DFT results

Si-O bond breaking by H2O, with assistance from H3PO4, in the water-solvated Si(OSiH3)(OH)2-OSiH3 cluster model of SiO2, 3 added explicit waters, c(etchant) = 1 mol/L, along the associative path | ωB97M-V/C-PCM//B3LYP-D4 (remark: this method missed its lab check; the change with temperature is unreliable) | log₁₀(k_TST/s⁻¹) per bond (80 °C, [etchant] = 1 M) -2.5 | log₁₀(k_TST/s⁻¹) per bond (160 °C, [etchant] = 1 M) -1.9
monoclinic hafnium oxide, vacancy–F defect pair (V_O–F_O), most stable configuration of each charge state | HSE06 hybrid DFT (remark: not checked against measurements) | acceptor ionization energy (0/-1) 5.38 eV | pressure coefficient of ε(0/-1) − EV 7 meV/GPa | ∂(E_CBM − ε(0/-1))/∂P -7 meV/GPa
MoOF2 adsorbate on Mo(111) | optB88-vdW//rev-vdW-DF2 (remark: the same calculation in rev-vdW-DF2 missed its lab check on binding energies) | Gibbs free energy change on adsorption (harmonic) at 200 °C and 10 Pa -4.45 eV | Gibbs free energy change on adsorption (harmonic) at 300 °C and 10 Pa -4.15 eV | Gibbs free energy change on adsorption (harmonic) at 400 °C and 10 Pa -3.85 eV
ZnTe (F-43m), Sn on Te's site | DD-RSH-CAM | emission bandwidth at 300 K for electron capture by a center of charge 0 0.32 eV
gaseous CHF3, name: trifluoromethane | r2SCAN-D4//ωB97X-D3(BJ) (remark: this method's mean absolute error is over its lab check's limit) | IE_v 13.99 eV
titanium monosilicide (TiSi) (Pnma), substitutional Ni on the Si site | r2SCAN + defect scattering theory (remark: not checked against measurements; only the initial slope, as a whole at.% may add far less) | orientationally averaged specific residual resistivity (dilute limit) 117 μΩ cm per at.% | dilute-limit defect resistivity per at.% for current along a 123 μΩ cm per at.% | specific residual resistivity along the b axis (dilute limit) 121 μΩ cm per at.% | out-of-plane (c-axis) residual resistivity per at.%, dilute limit 106 μΩ cm per at.%
gaseous SiF4(NH3), name: amminetetrafluorosilicon | r2SCAN-D4//ωB97X-D3(BJ) (remark: not checked against measurements) | IE_v 12.23 eV | adiabatic ionization energy (AIE) with the cation as a loose complex of fragments 9.94 eV
vacancy left by removing one Si atom from the Si-terminated (021) surface of C49 TiSi2, bulk-terminated surface | r2SCAN meta-GGA (remark: not checked against measurements; another, rearranged cut of this plane is lower; this ideal face wouldn't be stable in equilibrium) | jump attempt frequency across [100] in Vineyard's harmonic transition state theory 6.7 THz | magnitude of the imaginary frequency at the saddle point, across [100] 2.7 THz